First-principles data

DD-PBE0 on HSE06 geometries gives the point defect La_Hf in monoclinic HfO2 (charge +2, spin 3/2, about C1 symmetry, nucleus: O with 2 Hf at 2.05 to 2.22 Å, 1 O at 2.31 Å and 1 La at 2.35 Å, 5.96 Å from the atom with the most spin, mean of 2 alike) (remark: a lower, rearranged state exists) an a_iso(¹⁷O) of -19.0 MHz, an electron–nuclear dipolar coupling constant T for ¹⁷O (A∥ = A_iso + 2T) of -26.8 MHz, an eQV_zz/h at the ¹⁷O nucleus of -8.55 MHz and a spin-up minus spin-down electron count in the atom's Voronoi cell of 0.500 electrons.

DD-PBE0 on HSE06 geometries predicts that the C_Si-N_O associate in low quartz (SiO2) (charge 0, spin 1/2, about C1 symmetry, nucleus: O with 2 Si at 1.62 Å, 2.71 Å from the atom with the most spin) has an a_iso(¹⁷O) of -1.62 MHz, an electron–nuclear dipolar coupling constant T for ¹⁷O (A∥ = A_iso + 2T) of -0.90 MHz, an eQV_zz/h at the ¹⁷O nucleus of -5.84 MHz and a spin-up minus spin-down electron count in the atom's Voronoi cell of 0.003 electrons.